DFT results

At the PBEsol level, the (0001) surface of hexagonal Na3Bi (P63/mmc) (19.3 Å film) shows a surface energy σ of 0.3 J m⁻².
At the SCAN level, a (11-20) slab of PbSnS2 (R-3m) (8.4 Å film) (remark: doubtful: it includes the strain energy of another functional's geometry) shows a surface energy σ of 0.2 J m⁻².
According to PBEsol, a (110) slab of TiCo2Be (Fm-3m) (7.9 Å film) (remark: doubtful: it includes the strain energy of another functional's geometry) has a surface energy σ of 2.8 J m⁻².
At the PBE level, a (001) slab of PtPd2 (I4/mmm) (5.9 Å film) shows a surface energy σ of 1.6 J m⁻².
At the r2SCAN level, a (001) slab of NaCl-type YSe (8.5 Å film) (remark: doubtful: it includes the strain energy of another functional's geometry) shows a surface energy σ of 0.5 J m⁻².
According to r2SCAN, the (110) surface of Sr2SnBiP2 (P4mm) (12.6 Å film) has a surface energy σ of 0.4 J m⁻².
At the SCAN level, a (10-10) slab of wurtzite BP (P6_3mc) (11.0 Å film) (remark: doubtful: it includes the strain energy of another functional's geometry) shows a surface energy σ of 1.6 J m⁻².
At the PBE+D3(BJ) level, a (001) slab of B1 AlAs (15.9 Å film) (remark: doubtful: it includes the strain energy of another functional's geometry) shows a surface energy σ of 0.7 J m⁻².
At the PBEsol level, the (11-20) surface of MgZnO2 (P3m1) (6.5 Å film) shows a surface energy σ of 1.2 J m⁻².
According to SevenNet-l3i5 (machine-learned potential), a (100) slab of MgGaN (P4/nmm) (7.9 Å film) has a surface energy σ of 0.8 J m⁻².
According to WC, a (100) slab of Si2CGe (Pmn2_1) (3.4 Å film) (remark: doubtful: it includes the strain energy of another functional's geometry) has a surface energy σ of 1.0 J m⁻².
According to RPBE, the (11-20) surface of BeZnSe2 (P3m1) (3.9 Å film) (remark: doubtful: it includes the strain energy of another functional's geometry) has a surface energy σ of 0.2 J m⁻².
At the MACE-MPA-0 (machine-learned potential) level, a (010) slab of ordered In0.5Al0.5N (Pmc2_1) (11.6 Å film) shows a surface energy σ of 1.4 J m⁻².
According to EAM (force field), a (111) slab of face-centered cubic Pd (20.1 Å film) has a surface energy σ of 1.2 J m⁻². Experiment gives Pd (fcc, Fm-3m) a mean surface energy of 2.1 J/m².
At the PBE level, a (010) slab of VW2Ge2Si4 (Fmmm) (4.0 Å film) shows a surface energy σ of 1.9 J m⁻².
At the vdW-DF-cx level, the (100) surface of BiCuSeO (P4/nmm) (7.7 Å film) (remark: doubtful: it includes the strain energy of another functional's geometry) shows a surface energy σ of 0.8 J m⁻².